Calculated properties

Q: What does GFN1-xTB (tight binding) give for a nanosheet of NbSSe (uniaxial ΔL/L0 = +1.5% along the in-plane direction orthogonal to a shortest lattice vector)?
A: The N(E) within ~0.2 eV of EF is 1.540 states/eV per atom, the strain energy is 0.893 meV atom⁻¹ and the σ2D (uniaxial, tensile positive) is 0.598 N/m.

Task: estimate the DFT-LDA result for In2AlP3 (No. 164).
Answer: N(E) within ~0.2 eV of EF 0.492 states/eV per atom

Q: What does DFT (PBEsol) give for TaGe (F-43m)?
A: The N(E) within ~0.2 eV of EF is 0.818 states/eV per atom, the Fermi velocity averaged over the Fermi surface is 3.876 10⁵ m/s, the stiffness matrix element C11 is 103.5 GPa, the stiffness matrix element C12 is 93.43 GPa and the stiffness matrix element C44 is -15.99 GPa.

Q: What does r2SCAN+SOC give for Ga4N3As (Amm2) (at 1.5 GPa)?
A: The N(E) within ~0.2 eV of EF is 0.061 states/eV per atom.

Q: What does DFT-LDA give for ScB3P4 (Imm2) (at 3 GPa)?
A: The N(E) within ~0.2 eV of EF is 0.508 states/eV per atom.

Q: What does AM05 give for SiC (Cm)?
A: The N(E) within ~0.2 eV of EF is 0.177 states/eV per atom.

Task: estimate the LAK result for WNb3 (No. 123).
Answer: N(E) within ~0.2 eV of EF 1.165 states/eV per atom and Fermi velocity averaged over the Fermi surface 5.326 10⁵ m/s

Task: estimate the DFT-LDA result for RuS2 (No. 164).
Answer: N(E) within ~0.2 eV of EF 1.188 states/eV per atom, Fermi velocity averaged over the Fermi surface 2.559 10⁵ m/s, maximum local spin moment 0.000 μ_B and total energy with respect to the pyrite-type structure 461.5 meV atom⁻¹

Task: estimate the DFT (PBE) result for CoVSi2 (No. 123).
Answer: N(E) within ~0.2 eV of EF 0.874 states/eV per atom and Fermi velocity averaged over the Fermi surface 1.973 10⁵ m/s

Q: What does DFT-LDA give for TaMnRuAl (F-43m) (-1.5% biaxial strain in the (001) plane)?
A: The N(E) within ~0.2 eV of EF is 0.892 states/eV per atom, the Fermi velocity averaged over the Fermi surface is 2.465 10⁵ m/s, the DOS spin polarization near EF is -47.58 %, the maximum local spin moment is 0.644 μ_B, the strain energy is 7.719 meV atom⁻¹ and the average in-plane stress (tensile positive) is -6.009 GPa.

Task: estimate the r2SCAN meta-GGA result for fluorite-type CoSi2 (+1.5% biaxial strain in (001), no Poisson relaxation).
Answer: N(E) within ~0.2 eV of EF 0.343 states/eV per atom and Fermi velocity averaged over the Fermi surface 7.581 10⁵ m/s

Task: estimate the DFT-LDA result for HfTa2WC4 (No. 160).
Answer: N(E) within ~0.2 eV of EF 0.293 states/eV per atom

Q: What does PW91 give for Co2PtSi6 (No. 71) (at the lattice parameters of Co2NiSi6)?
A: The N(E) within ~0.2 eV of EF is 0.278 states/eV per atom.

Q: What does RPBE give for NbMo5 (No. 65) ((001) biaxial strain, ε = -1%)?
A: The N(E) within ~0.2 eV of EF is 0.554 states/eV per atom.

Q: What does RPBE give for Re2S3Te (P3m1)?
A: The N(E) within ~0.2 eV of EF is 0.718 states/eV per atom, the DOS spin polarization near EF is 13.87 % and the maximum local spin moment is 0.334 μ_B.

Task: estimate the DFT (PBE) result for zinc-blende NbN.
Answer: N(E) within ~0.2 eV of EF 0.695 states/eV per atom, Fermi velocity averaged over the Fermi surface 3.702 10⁵ m/s and energy difference ΔE vs. the rock salt (B1) structure 250.4 meV atom⁻¹

Task: estimate the DFT-LDA result for TaTiSe4 (No. 187).
Answer: N(E) within ~0.2 eV of EF 0.566 states/eV per atom

Q: What does DFT (PBEsol) give for Ni2CuIn3 (No. 65) (at the lattice parameters of Ni2AuIn3)?
A: The N(E) within ~0.2 eV of EF is 0.505 states/eV per atom.

Task: estimate the DFT (PBEsol) result for a nanosheet of TaS2 (isotropic in-plane strain of -1.2%).
Answer: N(E) within ~0.2 eV of EF 0.719 states/eV per atom, strain energy 4.822 meV atom⁻¹ and average in-plane stress (tensile positive) -2.084 N/m

Q: What does DFT-LDA give for GeSn6C (No. 6)?
A: The N(E) within ~0.2 eV of EF is 0.222 states/eV per atom, the GH is 26.12 GPa and the VRH-averaged elastic modulus E is 67.66 GPa.

Q: What does r2SCAN+rVV10 give for MgGa2O4 (I4/mmm) (remark: doubtful)?
A: The N(E) within ~0.2 eV of EF is 0.132 states/eV per atom.

Task: estimate the PBE+D3(BJ) result for WS2 (P-3m1).
Answer: N(E) within ~0.2 eV of EF 0.361 states/eV per atom, Fermi velocity averaged over the Fermi surface 4.601 10⁵ m/s and E − E_2H 289.7 meV atom⁻¹

Task: estimate the TPSS result for Cu2TlTe2 (No. 139).
Answer: N(E) within ~0.2 eV of EF 0.338 states/eV per atom

Task: estimate the DFT (PBE) result for CaLu2ZrCu4 (R-3m) (+1.5% uniaxial strain along [0001], other dimensions held).
Answer: N(E) within ~0.2 eV of EF 0.765 states/eV per atom, strain energy 0.942 meV atom⁻¹ and applied uniaxial stress (σ > 0 for tension) 1.255 GPa

Task: estimate the rSCAN result for Ru2Rh (No. 63) ((100) biaxial strain, ε = -3%).
Answer: N(E) within ~0.2 eV of EF 0.797 states/eV per atom

Q: What does DFT-LDA give for PbSiSe3 (No. 160) ((0001) biaxial strain, ε = -1.6%)?
A: The N(E) within ~0.2 eV of EF is 0.194 states/eV per atom.

Task: estimate the r2SCAN meta-GGA result for CsCl-type TaMo ((111) biaxial strain, ε = +1.5%).
Answer: N(E) within ~0.2 eV of EF 0.629 states/eV per atom, Fermi velocity averaged over the Fermi surface 7.495 10⁵ m/s, strain energy 6.411 meV atom⁻¹ and average in-plane stress (tensile positive) 4.339 GPa

Q: What does r2SCAN+D3(BJ) give for SrZn2Ge2 (No. 139) (under an applied pressure of 1.5 GPa)?
A: The N(E) within ~0.2 eV of EF is 0.173 states/eV per atom.

Q: What does r2SCAN meta-GGA give for NiAs-type PtSn (P63/mmc)?
A: The N(E) within ~0.2 eV of EF is 0.349 states/eV per atom and the Fermi velocity averaged over the Fermi surface is 10.16 10⁵ m/s.

Task: estimate the r2SCAN+rVV10 result for Zr2CrSi6 (No. 21) (remark: doubtful: the average over energy may be far from the value at the Fermi level itself, and can even change the other way).
Answer: N(E) within ~0.2 eV of EF 0.304 states/eV per atom

Task: estimate the vdW-DF-cx result for Ti2TaNbN4 (No. 10) (under an applied pressure of 8 GPa).
Answer: N(E) within ~0.2 eV of EF 0.407 states/eV per atom

Task: estimate the DFT (PBEsol) result for Ni3Fe (No. 166) ((11-20) biaxial strain, ε = +0.5%).
Answer: N(E) within ~0.2 eV of EF 1.211 states/eV per atom, Fermi velocity averaged over the Fermi surface 2.688 10⁵ m/s, DOS spin polarization near EF -65.67 %, maximum local spin moment 2.446 μ_B, strain energy 0.600 meV atom⁻¹ and average in-plane stress (tensile positive) 2.046 GPa
In the lab, unstrained Ni3Fe (Cu3Au type (L1_2), Pm-3m) shows an ordered moment of 2.97 μB (for Fe, 298 K, neutron diffraction and magnetization).